Calculations on a surface Ru atom (bonded to H and 9 Ru; 1.2 Å below the adsorbate-free surface's top heavy atom) beside the adsorbed product of the step NH3 → NH2* + H* (NH3 dissociates at a bond to H) on Ru(0001) with one hcp-bound O atom per four top-layer Ru atoms (2×2 periodicity) (coverage = 0.99/nm2) with r2SCAN ΔSCF on r2SCAN+rVV10 geometries (remark: the product may have lower forms) yield a Ru 3d5/2 core-level binding energy relative to EF (calibrated against one experimental peak) of 279.52 eV, a Ru 3d5/2 BE shift from the substrate signal of -0.47 eV, a ΔBE_initial(Ru 3d5/2) vs. substrate peak of -0.38 eV and a final-state component of the Ru 3d5/2 CLS (referenced to the substrate line) of -0.09 eV.